At the HISS level, V_O + Cl near the interface of a-HfO₂ on a-SiO₂ (5.5 Å into the amorphous HfO2 from interface 1) (remark: one site in one model; includes a wider rearrangement of the stack; the same calculation in HSE06 missed its lab check) shows a +3/+1 trap level above the valence band edge of amorphous HfO₂ of 1.26 eV.
At the HSE06 level, vacant O site near the boundary between non-crystalline HfO₂ and non-crystalline Al₂O₃ (0.9 Å into the amorphous Al2O3 from interface 1) (remark: one site in one model; a lower structure may be missing; this method missed its lab check) shows a +2/0 trap level above the valence band edge of amorphous HfO₂ of 3.66 eV.